Calculated properties

| compound | symmetry | system | method | remark | result |
|---|---|---|---|---|---|
| Si-I | - | Bi–Se defect pair (Bi_Si–Se_Si), overall spin moment 0 μB when the defect charge is +1, 1 μB when it is 0 | r2SCAN + one-dimensional multiphonon theory with HSE06 coupling | it has rearranged away from the named sites; from an extrapolated curve; other routes probably dominate; such values missed their lab check badly, and real capture can be far faster | direct multiphonon electron capture cross-section at 300 K, charge state +1 3.1e-14 cm² |
| cubic Sc₂O₃ | - | H–H defect pair (Hᵢ–Hᵢ), charge 0, atom: Sc with 6 O at 2.10 to 2.18 Å and 2 H at 2.22 to 2.28 Å, 2.2 Å from the defect | PBEsol ΔSCF on r2SCAN geometries | such values missed their lab check, which had only other elements | scandium 2p core-electron binding energy minus its value at the same site in the defect-free lattice 0.14 eV; Sc 2p XPS chemical shift vs. the mean of all scandium sites in the defect-free crystal 0.21 eV |
| pristine copper (111) substrate | - | N atom (bonded to 2 C and Sn; one of 2 alike) of intact adsorbed Sn(NMe2)4, θ = 0.67 nm⁻² | r2SCAN ΔSCF on r2SCAN+rVV10 geometries | its lab check passed, but had no case like this; partly dissociated, with a bond stretched by over 18%; at best metastable, as a reacted form is lower | N 1s binding energy (referenced to the Fermi level, calibrated to one measured line) 397.20 eV |
| (0001)-oriented wurtzite Zn₀.₆₇Mg₀.₃₃O between short-circuited rhodium-terminated RhAl(001) electrodes | - | 8 cation layers thick, ordered alloy with zigzag minority-cation chains, CsCl-type RhAl strained to match the film, abrupt interfaces, single domain | r2SCAN+rVV10 | not checked against measurements | bulk-averaged out-of-plane polar cation–anion offset Δz_bulk 0.61 Å |
| amorphous In-Ga-Zn oxide (In:Ga:Zn = 2:1:3) | - | 24 In atoms, defect-free, quenched sample 3 | r2SCAN with semicore states | such values missed their lab check, which had only other elements; a learned potential made the glass | mean absolute ¹¹⁵In NQCC (C_Q) over all In nuclei 198 MHz; average magnitude of C_Q(¹¹⁵In) for the 8 In atoms bonded to 5 O 178 MHz; average magnitude of C_Q(¹¹⁵In) for the 14 In atoms bonded to 6 O 210 MHz |
| structurally distorted (100)-oriented cubic TaN with a bare surface | - | C atom (bonded to 3 H and Si; one of 3 alike) of intact adsorbed SiMe3(OMe), θ = 0.65 nm⁻² | r2SCAN on r2SCAN+rVV10 geometries | the thin slab distorts; the surface is metastable, as it has a lower form; at best metastable, as a reacted form is lower; a charge-transfer final state, so the main line may lie higher | q_Bader(C) with the core hole (hole charge included) -1.50 e; number of electrons gained by the adsorbate on core-hole formation from Bader analysis, which overestimates the charge transfer 0.71 |
| amorphous In-Zn oxide (In:Zn = 1:3) | - | Zn atom (bonded to 4 O; 3.48 Å from the defect) at interstitial H (charge -1; as H on metal; nearest metals Zn at 1.6 Å, Zn at 1.7 Å, Zn at 2.7 Å, In at 2.9 Å and Zn at 3.2 Å) | r²SCAN | such values missed their lab check; a learned potential made the glass; usually not the lowest form at this charge; includes a lasting rearrangement of the glass | electric quadrupole interaction constant C_Q(⁶⁷Zn) 22.0 MHz; EFG tensor asymmetry 0.58 |
| 4H-SiC | - | B–Mg defect pair (B_Si–Mg_Si), 4H polytype, charge -2, spin 1/2, on the quasi-cubic site of Si and the quasi-cubic site of Si, about C1 symmetry, nucleus: C with 1 B at 1.78 Å and 3 Si at 1.88 to 1.90 Å, 2.63 Å from the atom with the most spin | HSE06 | - | A(¹³C) principal value (smallest in magnitude) 45.2 MHz; intermediate-magnitude principal value of the ¹³C hyperfine tensor 45.3 MHz; largest-magnitude principal component of the carbon-13 HFC tensor 70.0 MHz; part of the ¹³C hyperfine constant a_iso due to core-electron spin polarization -8.25 MHz |
| otherwise clean GaN(10-10), with one Sc atom in the nearest like top site that isn't bonded to the site | - | reaction NH3(g) + CH3* → NH2* + CH4(g) (exchange with a surface group; the molecule's H atom bonds to the surface group's C atom, and the rest of the molecule stays on the surface) at a surface Ga atom, a neighbouring N bears H, 1.32 nm² cell | ωB97M-V//r2SCAN+rVV10 | not checked against measurements; the barrier may be largely the molecule's release from another site | barrier height referenced to the adsorbed state 1.63 eV; ΔE‡ measured from the infinitely separated reactants 0.05 eV; ΔE‡_rev (adsorbed products) 1.61 eV |
| OH-terminated α-cristobalite SiO₂(101) with 4.9 single Si-OH groups per nm² | - | band of the antisymmetric C-H stretch of CH3 bonded to Si (6 modes per cell) at the reacting site before the step O-SiMe3* + ZrCp(NMe2)3 → O-Zr(C5H5)(NMe2)2* + SiMe3(NMe2) (earlier: SiMe3(NMe2) binds at O-H and loses NMe2 as HNMe2), 1.6 nm² per periodic cell | rev-vdW-DF2 | not checked against measurements | infrared intensity per cell for polarization perpendicular to the surface 14 km/mol |
| Nb₄N₃ | I4/mmm, no. 139 | Pd diffusion by exchange with a vacancy, substituting for Nb, as a complex with a vacant Nb site | RPBE on r2SCAN geometries | the same calculation in r2SCAN missed its lab check | activation energy of diffusion at a fixed vacancy concentration 2.96 eV |
| hydroxylated α-Al2O3(1-102), with 4.1 terminal OH and 4.1 bridging OH per nm², after replacing 5.8 OH per nm² by F | - | 1.22 nm² slab cell | r2SCAN+rVV10 | a rebuilt layer, which a real surface needn't reach; from a provisional projection; the starting surface has a lower form | average ICOHP of the F-Al bonds for added F coordinated to 2 Al -5.01 eV; ICOBI-derived mean bond order of F–Al bonds formed by added F having 2 Al in the first coordination shell 0.37 |
| single Mg adatom on clean InAs(110) | - | - | r2SCAN+rVV10 | this method missed its lab check on barriers; the adatom is metastable, as it's lower once it enters or rearranges the surface | E_a for hopping along the fast-diffusion direction 0.699 eV; adatom migration barrier for hopping in the second most favourable direction 1.196 eV |
| pristine iridium (111) substrate | - | C atom (bonded to H, 2 C and Co; C-C 1.50 to 1.51 Å, C-Co 2.02 Å) of intact adsorbed CoCp2, θ = 0.98 nm⁻² | r2SCAN on r2SCAN+rVV10 geometries | partly dissociated, with a bond stretched by over 18%; may be in another magnetic state | Bader effective charge of carbon in the ground state -0.10 e; q_Bader(C) with the core hole (hole charge included) -1.03 e; number of electrons gained by the adsorbate on core-hole formation from Bader analysis, which overestimates the charge transfer 0.89 |
| monoclinic P21/c HfO₂ with 6.25% cation-site Ba doping and 3.12% of O sites vacant for charge compensation | - | epitaxially strained to the (111) plane of the polar phase at -2% biaxial strain, in its own lowest-energy orientation, single Hf₃₀Ba₂O₆₂ SQS | HSE06 on r2SCAN+rVV10 geometries | not checked against measurements; the monoclinic phase is strongly distorted | relative energy (polar Pca2_1 film = 0) -23.6 meV per formula unit |
| elementary step Si₂Cl₆* → SiCl₂SiCl₃* + Cl* on the Co/Si-terminated CoSi(100) surface precovered by 2.6 acac nm⁻² | - | 1.56 nm² cell, acac: acetylacetonate | harmonic transition-state theory on optB88-vdW//rev-vdW-DF2 | the same calculation in rev-vdW-DF2 missed its lab check on clean surfaces' barriers; getting through the layer probably has a higher barrier; may be too fast, as any rise to the separated fragments isn't counted | 200 °C forward rate constant, log10(k/s⁻¹) 4.3; 300 °C forward rate constant, log10(k/s⁻¹) 5.5; 400 °C forward rate constant, log10(k/s⁻¹) 6.4; log10 of the reactive uptake coefficient at 300 °C, excluding site blocking by the layer -5.3 |